{"formula": "TiPdSi2", "sg": "P21/m", "case": "biaxially strained by +2.4% in the (100) plane", "xc": "GGA-PBEsol", "distance from Pd to its farthest first-shell neighbor [Å]": 2.675, "out-of-plane strain ε⊥ for the (100) orientation [%]": -2.628}
{"formula": "Fe2Pt3PdNi2", "sg": "Pmm2", "xc": "GGA-PBEsol", "distance from Pd to its farthest first-shell neighbor [Å]": 2.748}
{"formula": "ordered PdGe0.25Si0.75", "sg": "Pm", "case": "biaxially strained by -1% in the (010) plane", "xc": "r²SCAN", "distance from Pd to its farthest first-shell neighbor [Å]": 2.973, "out-of-plane strain ε⊥ for the (010) orientation [%]": 1.329}
{"formula": "PtPdTe2Se2", "sg": "Pm", "case": "+2.4% strain applied along the [010] axis", "xc": "GGA-PBEsol", "distance from Pd to its farthest first-shell neighbor [Å]": 2.669, "mean transverse normal strain [%]": -0.857}
{"formula": "PdPtSi2", "sg": "Pmn21", "case": "biaxially strained by +1% in the (001) plane", "xc": "r²SCAN", "distance from Pd to its farthest first-shell neighbor [Å]": 2.920, "out-of-plane strain ε⊥ for the (001) orientation [%]": -0.979}
{"formula": "CoPdNi2Ge4", "sg": "Pm", "case": "-0.75% strain applied along the [100] axis", "xc": "GGA-PBEsol", "distance from Pd to its farthest first-shell neighbor [Å]": 2.835, "mean transverse normal strain [%]": 0.338}
{"formula": "PdSeS", "sg": "P21/c", "case": "biaxially strained by +1% in the (001) plane", "xc": "rev-vdW-DF2", "distance from Pd to its farthest first-shell neighbor [Å]": 2.462, "out-of-plane strain ε⊥ for the (001) orientation [%]": -0.443}
{"formula": "FePtPdNi", "sg": "Pmmm", "case": "-2.4% biaxial strain in the (100) plane", "xc": "GGA-PBEsol", "distance from Pd to its farthest first-shell neighbor [Å]": 2.632, "out-of-plane strain ε⊥ for the (100) orientation [%]": 3.045}
{"formula": "Rb2Pd3Se4", "sg": "Fddd", "xc": "r²SCAN", "distance from Pd to its farthest first-shell neighbor [Å]": 2.478}
{"formula": "PdNi3GeSi", "sg": "Pmma", "case": "at 1.5 GPa", "xc": "GGA-PBE", "distance from Pd to its farthest first-shell neighbor [Å]": 2.805, "ΔV/V [%]": -0.860}
{"formula": "CoPdNi2Si8", "sg": "Cm", "case": "biaxially strained by -0.8% in the (001) plane", "xc": "r²SCAN", "distance from Pd to its farthest first-shell neighbor [Å]": 2.476, "out-of-plane strain ε⊥ for the (001) orientation [%]": 0.942}
{"formula": "PdAuSn8", "sg": "C222", "case": "-0.8% strain applied along the [010] axis", "xc": "GGA-PBEsol", "distance from Pd to its farthest first-shell neighbor [Å]": 2.789, "mean transverse normal strain [%]": 0.286}
{"formula": "Fe3CoPdNi", "sg": "Amm2", "case": "-1.5% strain applied along the [001] axis", "xc": "GGA-PBEsol", "distance from Pd to its farthest first-shell neighbor [Å]": 2.585, "mean transverse normal strain [%]": 0.625}
{"formula": "Pd3IrPt2Ge3", "sg": "Pm", "case": "biaxially strained by -3% in the (010) plane", "xc": "r²SCAN", "distance from Pd to its farthest first-shell neighbor [Å]": 3.150, "out-of-plane strain ε⊥ for the (010) orientation [%]": 4.306}
{"formula": "PtPdGe2", "sg": "P21/m", "case": "-3% strain applied along the [010] axis", "xc": "GGA-PBEsol", "distance from Pd to its farthest first-shell neighbor [Å]": 3.011, "mean transverse normal strain [%]": 1.250}
{"formula": "Fe2Co2PdNi3", "sg": "Pmm2", "case": "biaxially strained by +2% in the (001) plane", "xc": "GGA-PBEsol", "distance from Pd to its farthest first-shell neighbor [Å]": 2.571, "out-of-plane strain ε⊥ for the (001) orientation [%]": -2.374}
{"formula": "CoPtPd2Si4", "sg": "Pm", "case": "-0.75% strain applied along the [001] axis", "xc": "GGA-PBE", "distance from Pd to its farthest first-shell neighbor [Å]": 2.885, "mean transverse normal strain [%]": 0.269}
{"formula": "Pt2PdNiSi4", "sg": "Pm", "case": "biaxially strained by +1.5% in the (001) plane", "xc": "GGA-PBEsol", "distance from Pd to its farthest first-shell neighbor [Å]": 2.857, "out-of-plane strain ε⊥ for the (001) orientation [%]": -1.483}
{"formula": "PdNi3", "sg": "Cmmm", "case": "biaxially strained by -3.6% in the (100) plane", "xc": "GGA-PBEsol", "distance from Pd to its farthest first-shell neighbor [Å]": 2.632, "out-of-plane strain ε⊥ for the (100) orientation [%]": 3.860}
{"formula": "CoPdSbAs", "sg": "Pmm2", "case": "-2.4% biaxial strain in the (001) plane", "xc": "r²SCAN", "distance from Pd to its farthest first-shell neighbor [Å]": 2.778, "out-of-plane strain ε⊥ for the (001) orientation [%]": 2.888}
{"formula": "ordered PdGe0.5Si0.5", "sg": "P21", "case": "biaxially strained by -2.4% in the (001) plane", "xc": "GGA-PBEsol", "distance from Pd to its farthest first-shell neighbor [Å]": 3.406, "out-of-plane strain ε⊥ for the (001) orientation [%]": 5.672}
{"formula": "FeCoPdCu", "sg": "Pmmm", "case": "-1.5% biaxial strain in the (001) plane", "xc": "GGA-PBEsol", "distance from Pd to its farthest first-shell neighbor [Å]": 2.638, "out-of-plane strain ε⊥ for the (001) orientation [%]": 1.570}
{"formula": "PtPd2NiSi4", "sg": "Pm", "case": "-1% uniaxial strain along [100]", "xc": "GGA-PBEsol", "distance from Pd to its farthest first-shell neighbor [Å]": 2.847, "mean transverse normal strain [%]": 0.310}
{"formula": "MnP-type PdGe", "sg": "Pnma", "case": "+2% biaxial strain in the (010) plane", "xc": "GGA-PBEsol", "distance from Pd to its farthest first-shell neighbor [Å]": 3.009, "out-of-plane strain ε⊥ for the (010) orientation [%]": -3.467}
{"formula": "PdNiSi2", "sg": "P21/m", "case": "biaxially strained by +1% in the (001) plane", "xc": "GGA-PBEsol", "distance from Pd to its farthest first-shell neighbor [Å]": 2.822, "out-of-plane strain ε⊥ for the (001) orientation [%]": -1.195}
{"formula": "PdPt3Te4", "sg": "Cm", "case": "biaxially strained by -1% in the (010) plane", "xc": "PBE+D3(BJ)", "distance from Pd to its farthest first-shell neighbor [Å]": 2.709, "out-of-plane strain ε⊥ for the (010) orientation [%]": 0.944}
{"formula": "Pt2Pd2GeSi", "sg": "Cm", "case": "+2.4% uniaxial strain along [010]", "xc": "r²SCAN", "distance from Pd to its farthest first-shell neighbor [Å]": 3.049, "mean transverse normal strain [%]": -0.989}
{"formula": "PdNiGe2", "sg": "Pmn21", "xc": "GGA-PBE", "distance from Pd to its farthest first-shell neighbor [Å]": 2.953}
{"formula": "Ti2PdAu", "sg": "Pmm2", "case": "+1.5% strain applied along the [001] axis", "xc": "GGA-PBEsol", "distance from Pd to its farthest first-shell neighbor [Å]": 2.912, "mean transverse normal strain [%]": -0.431}
{"formula": "CoPtPdZn", "sg": "Pmm2", "case": "biaxially strained by -1% in the (100) plane", "xc": "GGA-PBE", "distance from Pd to its farthest first-shell neighbor [Å]": 2.811, "out-of-plane strain ε⊥ for the (100) orientation [%]": 0.857}
{"formula": "HfTaPd2Si4", "sg": "Pm", "case": "biaxially strained by +1% in the (100) plane", "xc": "r²SCAN", "distance from Pd to its farthest first-shell neighbor [Å]": 2.898, "out-of-plane strain ε⊥ for the (100) orientation [%]": -0.796}
{"formula": "Pt3PdGeSi3", "sg": "Pm", "case": "biaxially strained by +1.5% in the (100) plane", "xc": "GGA-PBEsol", "distance from Pd to its farthest first-shell neighbor [Å]": 3.012, "out-of-plane strain ε⊥ for the (100) orientation [%]": -1.420}